Calculated properties

Cd₄SSe₂Te [P3m1, No. 156] by LDA => theoretical highest occupied to lowest unoccupied eigenvalue gap 0.000 eV
ordered InP₀.₆As₀.₄ [Cm, No. 8], tin substitutional on phosphorus (site 1 of 3), 16.7% Sn doping by PBE+D3(BJ) => theoretical highest occupied to lowest unoccupied eigenvalue gap 0.000 eV
R8 silicon [R-3, No. 148], germanium on a lattice site (site 2 of 2), substituted fraction x = 1/32 by GFN1-xTB (tight binding) => theoretical highest occupied to lowest unoccupied eigenvalue gap 0.032 eV
ordered Hg₀.₅Zn₀.₅Se [R3m, No. 160], indium substitutional on mercury, biaxially strained by -1% in the (0001) plane ({111} in cubic notation), substituted fraction 1/7 by GGA-PBEsol => theoretical highest occupied to lowest unoccupied eigenvalue gap 0.000 eV
Hg4ZnSe5 [R3m], Ga substituting for Hg (site 1 of 4), 8.33% Ga by GGA-PBE => theoretical highest occupied to lowest unoccupied eigenvalue gap 0.000 eV
Ba₂Sn [Pnma, No. 62], indium substitutional on tin, substituted fraction x = 1/8 by HSEsol => theoretical highest occupied to lowest unoccupied eigenvalue gap 0.091 eV, M_tot per cell 1 μ_B, highest spin magnetic moment among all atomic sites 0.130 μ_B
MoSSe [Cm, No. 8], neutral selenium vacancy (site 2 of 3), supercell size: 27 atoms by HSE06@PBE => theoretical highest occupied to lowest unoccupied eigenvalue gap 0.853 eV
Sn₃Ge₂SiN₈ [Pm, No. 6], neutral tin vacancy (site 1 of 3), supercell size: 28 atoms by PBE+D3(BJ) => theoretical highest occupied to lowest unoccupied eigenvalue gap 0.051 eV
Mo2S2SeTe [P3m1], P substituting for Se, 1 in 4 by GGA-PBEsol => theoretical highest occupied to lowest unoccupied eigenvalue gap 0.000 eV
PbSnSe2 [P4/nmm] by LDA => theoretical highest occupied to lowest unoccupied eigenvalue gap 0.190 eV
2H-WSe2 [P63/mmc], neutral W vacancy, 24-atom cell by HSE06 (remark: doubtful: the moment doesn't fit the electron count, so bands are partly filled on this k-mesh) => theoretical highest occupied to lowest unoccupied eigenvalue gap 0.000 eV, M_tot per cell 1.489 μ_B, highest spin magnetic moment among all atomic sites 0.117 μ_B
Ge₂BiSbTe₅ [P1, No. 1] by BLYP => theoretical highest occupied to lowest unoccupied eigenvalue gap 0.174 eV